Simulation summary

Within r²SCAN, an In atom (bonded to 5 O at 2.06 to 2.17 Å) in amorphous In-Zn oxide (In:Zn = 1:1) (defect-free, quenched sample 5) (remark: such values missed their lab check, which had only other elements; a learned potential made the glass) is found to have a nuclear quadrupole interaction constant C_Q(¹¹⁵In) of -71 MHz and a quadrupolar asymmetry of 0.50.

Within r²SCAN+rVV10, the reaction Zn-O + CH3OH → Zn-OCH3 + H-O of one molecule with one Zn-O bond in amorphous phase of InGaZnO4 (at one 1.99 Å bond picked as typical, with the attacked Zn bonded to 5 O, and the leaving O to 3 Zn and 1 Ga at angles of 101°, 105° and 132° to the bond, at the transition state) (remark: a learned potential made the glass; other bonds change too; a higher saddle may lie on the way) is found to have an imag. freq. (rest of host fixed) of 188 cm-1, a separation between the Zn under attack and the departing O of 2.80 Å, a Zn–O distance (attacked atom to the molecule's O) of 2.04 Å, an internuclear distance r from the transferred H to the O of the attacking molecule of 1.01 Å and a separation between the departing oxygen and the hydrogen being transferred of 1.55 Å.

Within ωB97M-V//r²SCAN+rVV10, the reaction SiCl3* → SiCl2* + Cl* (further dissociation; following Si2Cl6 → SiCl3* + SiCl3*; the grafted Si is bonded to one N of the surface; SiCl3 = trichlorosilyl) on bare β-Si3N4(0001) (1.50 nm² cell) (remark: not checked against measurements; other bonds change too; the starting surface has a lower form) is found to have a barrier for the reverse reaction of 3.51 eV.

Silicon-site lead in alpha-quartz SiO2 (charge -1, spin 1/2, about C1 symmetry, nucleus: O with 1 Si at 1.57 Å and 1 Pb at 2.11 Å, 2.11 Å from the atom with the most spin) was studied in PBEsol on HSE06 geometries, where its ¹⁷O isotropic hyperfine coupling constant equals -62.3 MHz, its uniaxial hyperfine constant b of the oxygen-17 nucleus (A∥ = a + 2b) equals -10.0 MHz, its CQ(¹⁷O) equals -4.41 MHz and its integrated spin magnetization in the atom's Voronoi volume equals 0.066 electrons.

Within r²SCAN, (0001) cleavage through a layer of substitutional Rh on Ru sites in hexagonal Ru [No. 194] (Rh coverage 3.95 atoms nm⁻² or 1 per 4 primitive 1×1 cells, no net cell charge, cleavage through a 2.13 Å interlayer gap) is found to have a traction at a rigid opening displacement of 0.25 Å of 31.7 GPa, a traction at a rigid opening displacement of 0.45 Å of 37.9 GPa, a traction at a rigid opening displacement of 0.52 Å of 38.2 GPa, a traction at a rigid opening displacement of 0.65 Å of 37.4 GPa, a traction at a rigid opening displacement of 0.9 Å of 33.0 GPa and a traction at a rigid opening displacement of 1.4 Å of 20.8 GPa.

Within rev-vdW-DF2//r²SCAN+rVV10, the etch step (*O)SiF3 + HF(g) → *OH + SiF4(g) (HF breaking the last Si-O back bond, with a neighbouring group of the surface as the proton's relay; once the site has reacted with 2 HF; the site also has a dative bond to *NH2) on amorphous Si2N2O with 1.7 NH2, 3.4 OH and 3.4 NH per nm² (at the Si that starts bonded to F at 1.64, F at 1.64, F at 1.67, N at 1.74 and O at 1.77 Å, whose 1.77 Å bond breaks, 1.18 nm² cell) (remark: not checked against measurements; its edge-sharing tetrahedra may be unusually reactive; one patch of a glass that a learned potential made; one site of one small amorphous model; other bonds change too; the reference surface relaxed to a lower form; the surface is metastable, as it has a lower form) is found to have an energy of the separated products relative to the separated reactants of -0.26 eV and an energy change on forming the adsorbed products from the separated reactants of -0.47 eV.

Within HSE06 ΔSCF on r²SCAN+rVV10 geometries, an O atom (bonded to C) of intact adsorbed CO on bare anatase TiO2(101) (coverage 0.86 per nm²) (remark: less sure, as electrons probably drifted into a level that the hole pulls down) is found to have an EB(O 1s) (adsorbate-free surface E_vac = 0, calibrated to one experimental line) of 541.54 eV and an EB(O 1s) − EB(substrate O 1s) of 5.90 eV.

a regular Si atom (as a self-trapping site) near the interface of HfO2/SiO2 on Si0.75Ge0.25(001) strained to Si (2.4 Å into the amorphous SiO2 from interface 1, the upper (001) face of Si0.75Ge0.25 against SiO2, at a site bonded to 4 O, Fermi level at the VBM of Si0.75Ge0.25) was studied in HSE (remark: one site in one model; not checked against measurements), where its E_f(q = 0) relative to the neutral as-built site equals 0.00 eV.